First-principles data

## monoclinic HfO2 (P21/c)
r2SCAN+rVV10 results
calculated density: 10.20 g cm⁻³
signed distance to the hull of all other phases (positive above): -401 meV atom⁻¹
cohesion energy: 7.99 eV per atom
measured: density = 10.3 g/cm³ (monoclinic, powder), cohesive energy = 7.6959 eV per atom (monoclinic, 0 K)

## AcSbTe (I4/mmm)
DFT (r2SCAN) results
calculated density: 7.68 g cm⁻³
signed distance to the hull of all other phases (positive above): 19 meV atom⁻¹
cohesion energy: 4.25 eV per atom
Fermi-level density of states: 0.17 per eV per atom

## fluorite-type H2La
r2SCAN+rVV10 results
calculated density: 5.20 g cm⁻³
signed distance to the hull of all other phases (positive above): -16 meV atom⁻¹
cohesion energy: 3.72 eV per atom
Fermi-level density of states: 0.30 per eV per atom
measured: density = 5.14 g/cm³ (fcc)

## BLiO3Zn (P-1)
r2SCAN+rVV10 results
calculated density: 3.80 g cm⁻³
signed distance to the hull of all other phases (positive above): 7 meV atom⁻¹
cohesion energy: 5.31 eV per atom

## Y8B9F8 (Amm2)
r2SCAN+rVV10 results
calculated density: 4.81 g cm⁻³
signed distance to the hull of all other phases (positive above): 42 meV atom⁻¹
cohesion energy: 6.19 eV per atom
Fermi-level density of states: 0.21 per eV per atom

## LaBiHI2 (R-3m)
DFT (r2SCAN) results
calculated density: 5.90 g cm⁻³
signed distance to the hull of all other phases (positive above): 17 meV atom⁻¹
cohesion energy: 3.40 eV per atom

## LiMoN2 (R3m)
DFT (r2SCAN) results
calculated density: 5.65 g cm⁻³
signed distance to the hull of all other phases (positive above): 41 meV atom⁻¹
cohesion energy: 4.82 eV per atom
Fermi-level density of states: 0.60 per eV per atom

## GaN3Sr3 (P63/m)
r2SCAN+rVV10 results
calculated density: 4.69 g cm⁻³
signed distance to the hull of all other phases (positive above): -27 meV atom⁻¹
cohesion energy: 4.18 eV per atom
measured: density = 4.616 g/cm³ (hexagonal, 235 K, calculated from X-ray cell)

## V2RuSi (F-43m)
DFT (r2SCAN) results
calculated density: 7.37 g cm⁻³
signed distance to the hull of all other phases (positive above): 87 meV atom⁻¹
cohesion energy: 5.63 eV per atom
Fermi-level density of states: 0.56 per eV per atom

## Ba2CoS3 (Pnma)
DFT (r2SCAN) results
calculated density: 4.50 g cm⁻³
signed distance to the hull of all other phases (positive above): -2 meV atom⁻¹
cohesion energy: 4.73 eV per atom

## Na2ZnSnS4 (I-4)
r2SCAN+rVV10 results
calculated density: 3.11 g cm⁻³
signed distance to the hull of all other phases (positive above): 48 meV atom⁻¹
cohesion energy: 3.45 eV per atom

## HgI4Pb (P1)
r2SCAN+rVV10 results
calculated density: 6.13 g cm⁻³
signed distance to the hull of all other phases (positive above): 25 meV atom⁻¹
cohesion energy: 2.12 eV per atom